At the DFT-PBEsol level, WMn2B4 (Immm, no. 71) (+3% biaxial strain in the (010) plane) shows a volume of 8.7 Å^3/atom.
According to LAK, TaVSi6C8 (Pm, no. 6) (-1.5% uniaxial strain along [100]) has an electronic DOS in a window of about ±0.4 eV centered on the Fermi energy of 0.171 states/eV per atom, a spin polarisation near the Fermi level of 10.14 % and a max. atomic spin moment ms of 0.878 μ_B.
According to DFT-HSE06, Ta2CoAl3 (P63/mmc, no. 194) has an electronic DOS in a window of about ±0.4 eV centered on the Fermi energy of 0.445 states/eV per atom.
At the mBEEF level, GaCuS2 (R-3m, no. 166) shows an effective mass of electrons of 0.34 mₑ. In experiments on GaCuS2 (I-42d), the electron mass is 0.13 m_e (phase-shift-difference).
At the DFT-PBEsol level, CeFeO3 (R-3c, no. 167) (remark: doubtful) shows a calculated bandgap energy of 0.00 eV.
At the HISS level, Nb2Au (C2/m, no. 12) shows a calculated bandgap energy of 0.00 eV.
At the optB88-vdW level, W3Se4 (P63/m) (remark: doubtful: the average over energy may be far from the value at the Fermi level itself, and can even change the other way) shows an electronic DOS in a window of about ±0.4 eV centered on the Fermi energy of 0.569 states/eV per atom.
At the SevenNet-l3i5 (machine-learned potential) level, KGaPbS4 (I-4, no. 82) shows a Voigt–Reuss–Hill shear modulus of 7.97 GPa, an isotropic Young's modulus in the Voigt–Reuss–Hill (VRH) scheme of 20.71 GPa, an elastic tensor component C11 of 31.97 GPa, an elastic tensor component C12 of 11.04 GPa, an elastic tensor component C13 of 12.16 GPa and an elastic tensor component C33 of 21.81 GPa.
According to PET-OMat-S (machine-learned potential), TiGe (Cmmm, no. 65) (on the lattice of TiSi) (remark: without LO-TO splitting) has an ω_max(Γ) of 328 1/cm.
According to DFT-r2SCAN, NaPtTl2F6 (I4/mmm, no. 139) has a theoretical density of 7.754 g/cm³, a mean nearest-neighbour (NN) spacing of 2.256 Å, a cell parameter a of 5.944 Å and an average distance from the Pt site to its 6 nearest neighbors of 2.079 Å.
At the DFT (LDA) level, Mg2HfPb (P4/mmm, no. 123) (+6.75% shear strain between [100] and [001]) shows an electronic DOS in a window of about ±0.2 eV centered on the Fermi energy of 0.449 states/eV per atom, an average Fermi velocity of 5.789 10⁵ m/s, a strain energy Es of 15.61 meV per atom and a τ_shear of 3.607 GPa.
According to DFT-r2SCAN, AlInSe2 (R3m) has a volume of 23.3 Å^3/atom.